Simulation summary

Zn2MoO4(TeO3) (space group P21), (101) surface, ending in Zn over O by r²SCAN → outer atoms move out from slab middle (Zn) -0.53 Å
Ba2RhPdIn6 (space group Immm), (010) surface, ending in 2 In over Ba2RhPdIn2 by r²SCAN → outer atoms move out from slab middle (In) -0.10 Å
cubic Laves phase GdFe₂ (111) surface, terminated by a half layer of Fe, with Gd beneath by r²SCAN → outer atoms move out from slab middle (Fe) -0.29 Å
PrAuSn (101̄2) surface (space group P6₃/mmc, #194), AuSn-terminated, with 2 Pr beneath by r²SCAN → outer atoms move out from slab middle (Au) -0.67 Å, outer atoms move out from slab middle (Sn) -0.26 Å
ScAuGe (101̄0) surface (space group P6₃mc, #186), AuGe-terminated, with 2 Sc beneath by r²SCAN → outer atoms move out from slab middle (Au) -0.14 Å, outer atoms move out from slab middle (Ge) 0.04 Å
ZrCo₂Si₂ (001) surface (space group I4/mmm, #139), terminated by a half layer of Zr, with Si beneath by r²SCAN → outer atoms move out from slab middle (Zr) -0.48 Å
YRh4Si2 (space group Pnma), (100) surface, ending in Rh over Y by r²SCAN → outer atoms move out from slab middle (Rh) -0.06 Å
Ba₂Cu₂O₅ (100) surface (space group Pna2₁, #33), terminated by O (out of BaO), with Cu, Ba (out of BaO) and O beneath by r²SCAN → outer atoms move out from slab middle (O) -0.70 Å
gamma-LiIO₃ (110) surface, LiO-terminated, with Li beneath by r²SCAN → outer atoms move out from slab middle (Li) -0.41 Å, outer atoms move out from slab middle (O) 0.17 Å
EuBi2O4Br (space group P4/mmm), (001) surface, ending in half a plane of Br over Bi by r²SCAN → outer atoms move out from slab middle (Br) -0.27 Å
Ag₃PO₄ (110) surface (space group I4̄2m, #121), terminated by a half layer of Ag, with O beneath by r²SCAN → outer atoms move out from slab middle (Ag) -0.75 Å
HfNi₂Pt (111) surface (space group P4/mmm, #123), HfNi₂Pt-terminated, with HfNi₂Pt beneath by r²SCAN → outer atoms move out from slab middle (Hf) -0.03 Å, outer atoms move out from slab middle (Pt) -0.01 Å, outer atoms move out from slab middle (Ni) -0.09 Å